With RPBE//rev-vdW-DF2, we obtain for H elimination from adsorbed cyclo[CH2CH2CH2CH2CH2] to adsorbed cyclo[CH2CH2CH2CH2CH] plus adsorbed H on the Al-terminated Ni2Al3(10-11) surface (remark: the reactant is unbound in this method, so this means little) a forward barrier E_a,fwd, referenced to the adsorbed reactant of 1.11 eV.
Calculations on a calcium–copper defect pair (Ca_{Al}–Cu_{i}) in corundum (Al2O3) (charge +1, spin 1/2, about C1 symmetry, nucleus: Al with 6 O at 1.81 to 2.01 Å and 1 Cu at 2.23 Å, 2.23 Å from the atom with the most spin) with r²SCAN on HSE06 geometries (remark: the isotropic part lacks core polarization) yield an isotropic ²⁷Al HFCC of -5.91 MHz and a b(²⁷Al) = (A_∥ − A_iso)/2 of 0.84 MHz.
Calculations on SiFI2 on a NiSi(010) surface terminated by both Ni and Si atoms (indexed with b < a < c) with optB88-vdW//rev-vdW-DF2 (remark: the same calculation in rev-vdW-DF2 missed its lab check) yield a formation energy w.r.t. HF(g) + SiH4(g) + HI(g) + H2(g) of -4.09 eV.
With r²SCAN+rVV10, we obtain for an orthorhombic (Pca2_1) ZrO2(001) ferroelectric capacitor with W(110) electrodes at zero bias (8 cation planes thick, bcc W strained to fit the film, abrupt single-domain model, polarization counted from cubic fluorite, with 1/2 F added for each outermost cation at its top interface, polarized away from the top interface, planes counted from the interface that the polarization points away from) (remark: not checked against measurements) a mean QTAIM charge of the cations in cation plane 1 of 2.59 e, a mean QTAIM charge of the cations in cation plane 2 of 2.68 e, a mean QTAIM charge of the cations in cation plane 3 of 2.68 e, a mean QTAIM charge of the cations in cation plane 4 of 2.68 e, a mean QTAIM charge of the cations in cation plane 5 of 2.68 e and a mean QTAIM charge of the cations in cation plane 6 of 2.68 e.
Calculations on PH3 adsorbed on the clean IrO2(110) surface (not dissociated, surface concentration 0.83E14 cm-2) with r²SCAN+rVV10 (remark: this method missed its lab check; the thin slab distorts; at best metastable, as a reacted form is lower in r2SCAN+rVV10) yield an electronic adsorption energy ΔE_ads, exothermic negative of -2.69 eV.
Calculations on a calcium–zinc defect pair (Ca_{Al}–Zn_{Al}) in wurtzite AlN (charge 0, spin 1, about C1 symmetry, nucleus: Al with 4 N at 1.86 to 1.90 Å, 1.9 Å from the atom with the most spin, the lower in isotropic coupling's size of 2 such) with DD-PBE0 on HSE06 geometries yield an e²qQ/h of ²⁷Al of 6.25 MHz and an integrated spin magnetization in the atom's Voronoi volume of -0.004 electrons.
Calculations on Br on O's site in HfSiO4 (space group I41/amd) with DD-RSH-CAM (remark: this method missed its lab check) yield a most positive stable charge state of 1 e and a lowest charge state that is stable of -1 e.
Calculations on the aqueous reaction CH3C(O)OOH + H16Ge10O2 (SMILES [OH][Ge]1([OH])[GeH]2[GeH2][GeH]3[GeH2][GeH]([GeH2]2)[GeH2][GeH]1[GeH2]3) → CH3COOH + H16Ge10O3 (SMILES [OH][Ge]1([OH])[O][GeH]2[GeH2][GeH]3[GeH2][GeH]([GeH2]2)[GeH2][GeH]1[GeH2]3) (1 M in pure H2O, no dissociation, no explicit solvent waters) with LC-ωPBE-D3(BJ)/SMD//B3LYP-D4 (remark: checked against only a few measurements) yield a ΔG_rxn at 25 °C of -362.4 kJ mol⁻¹.
With HSE06, we obtain for a near-interfacial O vacancy in the am-Al2O3/ZnO(11-20) heterostructure (0.6 Å deep in ZnO from interface 2, site coordinated by 1 Al and 3 Zn) (remark: one site in one model; one charge is only metastable; this method missed its lab check) an E_T,vert(+1→+2) − E_V(ZnO) of 1.27 eV, an E(q = +2, geometry of q = +1) − E(q = +2, relaxed geometry) of 1.46 eV and a mass-weighted distortion ΔQ (+2/+1) of 7.2 amu^½ Å.
With r²SCAN+rVV10, we obtain for the reaction Al-N + NH3 → Al-NH2 + H-N of one molecule with one Al-N bond in Al3O3N with an amorphous structure (at one 2.04 Å bond picked for a low transition state, with the attacked Al bonded to 1 O and 3 N, and the leaving N to 4 Al at angles of 107°, 110° and 112° to the bond, with the molecule beside it, before it reacts) (remark: a learned potential made the glass; other bonds change too) a distance between the attacked Al and the leaving N of 2.09 Å, a distance between the attacked Al and the N of the molecule of 3.46 Å, a d(N_molecule–H_transferred) of 1.02 Å and a distance of the transferred hydrogen atom from the leaving nitrogen atom of 3.49 Å.
With transition-state theory on HSE06-D3(BJ)//r²SCAN+rVV10, we obtain for the etch step (*Si)2(*SiBr)SiBr + HF(g) → (*Si)2SiBrF + *SiHBr (HF breaking the Si-Si dimer bond) on Si(100)-(2×1), with one Br on each dimer atom (1.18 nm² cell) (remark: r2SCAN+rVV10 missed its lab check on barriers) a log10(r/s⁻¹) for barrier crossing per vacant site from the gas at 1 Torr and 25 °C of -27.4, a log10(r/s⁻¹) for barrier crossing per vacant site from the gas at 1 Torr and 250 °C of -14.4 and a log10(r/s⁻¹) for barrier crossing per vacant site from the gas at 1 Torr and 600 °C of -7.3.
With harmonic transition-state theory on RPBE//rev-vdW-DF2, we obtain for the reaction Cu(CF3C(O)CC(CF3)O)(vtms)* → Cu(vtms)* + CF3C(O)CC(CF3)O* on Al/Cu-terminated η2-CuAl(001) (axes b < c < a) (vtms: vinyltrimethylsilane, SiC5H12) a log10 of the forward rate constant in s⁻¹ at 200 °C of 11.0, a log10 of the forward rate constant in s⁻¹ at 300 °C of 11.3, a log10 of the forward rate constant in s⁻¹ at 400 °C of 11.5 and a base-10 logarithm of the per-site reverse rate constant in s⁻¹ at 300 °C and unit coverages of 3.8.
With r²SCAN+rVV10//rev-vdW-DF2, we obtain for dissociation of adsorbed CCHCHC into 2 adsorbed CHC on the Al/Ru-terminated RuAl(110) surface (remark: not checked against measurements; the slab's lower magnetic state isn't used) a reaction energy E_rxn, non-interacting separate adsorbates of 0.19 eV.
Calculations on an intermediate minimum on the potential energy surface for the gas-phase ligand exchange Al(C2H5)2F + Zn(C2H5)2 → Al(C2H5)3 + Zn(C2H5)F (multiplicity 1, old and new bonds coexisting, off-pathway) with ωB97X-D3(BJ) yield a Zn-F bond distance (bond that forms during the reaction) of 2.13 Å and a MBO(Zn–F) for the bond formed during the reaction of 0.26.
With r²SCAN+rVV10, we obtain for a single In atom adsorbed on W(211) (remark: this method missed its lab check on metal adatoms; the program warned about an electronic state; the slab's magnetism may be an artefact) an energy of adsorption from the free atom (negative for stable adsorption) of -4.062 eV.
Calculations on an In atom (bonded to 6 O; 3.64 Å from the defect) at an O vacancy with one H 3.9 Å away (charge -1; as H on metal; the missing O was bonded to 1 In, 2 Ga and 1 Zn; the metals nearest to the vacant site are Zn at 1.5 Å, Ga at 1.8 Å, Ga at 2.1 Å, Zn at 2.6 Å and In at 3.6 Å) in amorphous indium gallium zinc oxide with an atomic ratio of In:Ga:Zn = 2:3:1 with LAK on r²SCAN geometries (remark: such values missed their lab check, which had only other elements; a learned potential made the glass; metals trap two of the electrons, and in HSE06 such forms are almost never as stable as charge +1) yield a quadrupole coupling constant C_Q of ¹¹⁵In of -162 MHz.
Calculations on the ligand-exchange pathway from ScHBr2 + SiH4 to ScH2Br + SiH3Br in the gas phase with collision-limit rate theory on PW6B95-D3(BJ)//ωB97X-D3(BJ) (remark: not checked against measurements; no saddle was found, and the real rate may be far lower) yield a log10 rate constant (upper bound, cm3 molecule-1 s-1, 100 °C, high-P limit) of -29.4, a log10 rate constant (upper bound, cm3 molecule-1 s-1, 200 °C, high-P limit) of -24.9, a log10 rate constant (upper bound, cm3 molecule-1 s-1, 300 °C, high-P limit) of -22.0 and a log10 rate constant (upper bound, cm3 molecule-1 s-1, 400 °C, high-P limit) of -19.9.
Calculations on an N atom (in C6H18N3Ti; bonded to 2 C and Ti) of reacted TiCp(NMe2)3 (split into C6H18N3Ti (on Si and Ti) and C5H5 (on Ti)) on bare C54-TiSi2(001) (coverage 0.64 per nm²) with r²SCAN on r²SCAN+rVV10 geometries (remark: the thin slab distorts; the surface is metastable, as it has a lower form; other products may be lower) yield a ground-state Bader charge of N of -1.23 e.
Calculations on the third TS in the aqueous-phase cleavage of the Si-N bond of Si(NH2)3-NH2 (a cluster model of silicon nitride) by F⁻ ion (4 further explicit waters, etchant at 1 mol/L, associative path; at this point: Si-N breaks) with ωB97M-V/SMD//B3LYP-D4 yield a Wiberg index of the scissile Si–N bond to the leaving group of 0.13, an IAO atomic charge at the Si centre of 1.82 e and a net atomic charge of the leaving N from IAO population analysis of -0.84 e.
Calculations on lanthanum- and vanadium-codoped HfO2, space group Pbcn (No. 60), cation-site fractions 6.25% La and 6.25% V (zero external stress, random alloy modelled by one Hf28La2V2O64 SQS) with r2SCAN (remark: not checked against measurements) yield a shortest edge length of the pseudo-cubic unit cell of 4.942 Å, an intermediate axis length of the pseudocubic unit cell of 5.215 Å and a pseudocubic long-axis length of 5.738 Å.
Calculations on the ligand transfer F* + AlCl3 → Cl* + AlFCl2, which hands Cl to a top Hf atom (originally bonded to 6 F) on HfF4(100) (surface unit cell of 1.52 nm²) with r²SCAN+rVV10 (remark: not checked against measurements) yield a pre-reaction adsorption energy, negative for a bound state of -1.80 eV, a ΔE_rxn (separated reactants → separated products) of 0.00 eV, a reaction energy to the adsorbed products, referenced to the separated reactants, excluding desorption of -2.04 eV and a ΔE_des of the gaseous product of 2.04 eV.
Calculations on a Zn atom (bonded to 4 O; 2.60 Å from the defect) at interstitial H (charge +1; as a hydroxyl; nearest metals Zn at 2.4 Å, Ga at 2.5 Å, Zn at 2.6 Å, Zn at 2.6 Å and Zn at 2.8 Å) in amorphous Ga-Zn oxide (Ga:Zn = 1:5) with r2SCAN (remark: such values missed their lab check; a learned potential made the glass; includes a lasting rearrangement of the glass) yield a ⁶⁷Zn quadrupole coupling C_Q (eQV_zz/h) of 36.3 MHz and a quadrupole asymmetry parameter η of 0.66.
With harmonic transition-state theory on rev-vdW-DF2, we obtain for the loss of one H atom from adsorbed CH3OH to the Mo(110) surface, leaving CH3O* and H*, at an oxygen precoverage of 8.0 atoms per nm² (1.12 nm² surface supercell) (remark: this method missed its lab check on clean surfaces' barriers) a log10 of the forward rate constant in s⁻¹ at 200 °C of 8.4, a log10 of the forward rate constant in s⁻¹ at 300 °C of 9.2, a log10 of the forward rate constant in s⁻¹ at 400 °C of 9.8 and a base-10 logarithm of the per-site reverse rate constant in s⁻¹ at 300 °C and unit coverages of -2.3.
Calculations on an ordered monolayer of the amine C10H6F17N (R-NH2 → RNH2*, R = 1H,1H,2H,2H-perfluorodecyl) on bare NiAl(110) surface (surface density 2.89 molecules per nm², 1 in each cell) with BEEF-vdW on rev-vdW-DF2 geometries (remark: not checked against measurements) yield a per-molecule reaction energy ΔE_r (from the uncoated surface and gaseous reactant, ΔE_r < 0 favorable) of -1.45 eV and a substrate work function before coating of 4.91 eV.